DFT results

Ni4Pd2InSn (Amm2, No. 38) by DFT (PBEsol) -> density of states within about 0.4 eV of the Fermi energy 1.012 states/eV per atom, E_mix (ref. Ni6InSn and Pd6InSn, both P-6m2) 30.00 meV atom⁻¹
Mn3SnN (Pm-3m, No. 221) by r²SCAN-L -> density of states within about 0.4 eV of the Fermi energy 0.775 states/eV per atom, spin polarization ratio near the Fermi energy 5.73 %, maximum spin magnetic moment on a single atom 0.890 Bohr magnetons; vs measured: Mn3SnN (T1 tetragonal (c/a > 1)): ordered moment 3.5 μB (for Mn, Mn(III) site, approximate, preliminary data, neutron diffraction)